Simulation summary

Mg₄SnGeO₄Se₄ (Cm, No. 8)
functional: GGA-PBEsol
mean distance from Ge to its 2 nearest neighbours: 1.785 Å
mean distance from Sn to its 2 nearest neighbours: 2.024 Å

HfZr₂TiO₈ (I-4, No. 82), In(Ti), 1 in 4
functional: HSEsol
computed widest gap near the Fermi level: 4.776 eV
computed gap between filled and empty levels: 0.000 eV
net spin moment of the cell: 0.989 μB
largest spin moment on one atom: 0.080 μB

anti-CdI2-type Ti2O (P-3m1), V substituting for Ti, 12.5% V
functional: WC
density of states within about 0.4 eV of the Fermi level: 0.495 states/eV per atom

NbCoSn (I-4m2, No. 119), neutral Vac(Co), under -1.5% of biaxial strain in the (001) plane, 24-atom cell, from the pure elements
functional: GGA-PBE
remark: doubtful: it includes the strain energy of another functional's geometry
formation energy: 2.17 eV

ordered Mg₀.₇₅Zn₀.₂₅O (Pm-3m, No. 221), Ag(Zn), 1 in 4
functional: PET-OMat-S+D3(BJ) (machine-learned potential)
substitution energy: 3.64 eV

ZnAl₂O₄ (I4₁/amd, No. 141), Ga(Zn), 1 in 4
functional: GGA-PBEsol
remark: doubtful
net spin moment of the cell: 0.208 μB
largest spin moment on one atom: 0.062 μB

CdO (110) (F-43m, No. 216), 9.0 Å film
functional: r²SCAN
ionization energy: 5.83 eV

Ga₃P₂As (010) (Cm, No. 8), 17.5 Å film
functional: GGA-PBEsol
surface energy: 0.77 J/m2

Co₂RuNi₂Si₁₀ (Imm2, No. 44)
functional: optB88-vdW
density of states within about 0.4 eV of the Fermi level: 0.306 states/eV per atom

Co₂PdNi (R-3m, No. 166)
functional: MACE-MPA-0 (machine-learned potential)
formation energy: 0.06 eV/atom

MoP (11-20) (P-6m2, No. 187), 4.9 Å film
functional: SevenNet-l3i5 (machine-learned potential)
surface energy: 1.62 J/m2

Cd₂Hg₂SeTe₃ (P3m1, No. 156)
functional: GGA-PBEsol
bulk modulus: 42 GPa